Computed values

VRh2Pt (Ama2) by PBEsol → volume per atom 13.6 Å³/atom
NiAuSnBi (P3m1) by MACE-MPA-0 (machine-learned potential) → elastic tensor component C44 34.59 GPa, ν_VRH 0.346, longitudinal sound speed in the polycrystalline material 3.294 km s⁻¹, speed of sound (shear waves, polycrystal) 1.597 km s⁻¹, elastic-constant Debye temperature T_D 191.2 K
YScCS(11-20) surface (P63mc), thickness t = 8.9 Å by optPBE-vdW → IP 4.06 eV
Ca2ZnNBi (P21/m) by MS-B86bl (remark: doubtful: it includes the strain energy of another functional's geometry) → heat of formation -0.61 eV atom⁻¹
Co2Pt(100) surface (C2/m), thickness t = 3.9 Å by PBEsol → electron work function 4.82 eV
NaCeSe2 (R-3m), neutral Na vacancy, 28-atom cell, from the pure elements by PET-OMat-S+D3(BJ) (machine-learned potential) → ΔE_f 1.69 eV
Co3Ga, thin (100)-oriented layer, approximately 7 Å thick, with Al on the outermost Ga sites by PBEsol+DMFT → computed band-gap energy 0.00 eV
TaMoCN (P-3m1), substitutional phosphorus impurity at the carbon site (P(C)), substituted fraction x = 1/8 by PBEsol → density of states within about 0.4 eV of the Fermi energy 0.312 states/eV per atom
La5Ru2Au (Fmmm), substitutional cobalt impurity at the ruthenium site (Co(Ru)), substituted fraction x = 1/8 by HSE06 → density of states within about 0.4 eV of the Fermi energy 0.767 states/eV per atom
Sc3Se(001) surface (Cmcm), thickness t = 8.5 Å by PBEsol → surface energy 1.55 J m-2
TiRhZn (P-3m1) by r2SCAN+D3(BJ)-ATM → density of states within about 0.4 eV of the Fermi energy 0.522 states/eV per atom
Ti4Pt3NiGe4 (R3m), substitutional cobalt impurity at the nickel site (Co(Ni)), substituted fraction x = 1/4 by LDA (remark: doubtful: it includes the strain energy of another functional's geometry) → substitution energy 0.24 eV
V4MoMn5 (P4/mmm) by PET-OMat-S (machine-learned potential) → incompressibility 221 GPa
Ba2RhAuN (P4/mmm) by r2SCAN → unit-cell edge length a 5.737 angstrom, lattice parameter c 3.792 angstrom, volumetric mass density 7.830 g/cc, average nearest-neighbour interatomic distance 2.594 angstrom, avg. distance from Au to its 8 NNs 3.439 angstrom
AgBO2 (I-42d) by r2SCAN → heat of formation -1.55 eV atom⁻¹
NaLiMnBr4 (I-4) by vdW-DF-C09 (remark: doubtful: it includes the strain energy of another functional's geometry) → heat of formation -1.43 eV atom⁻¹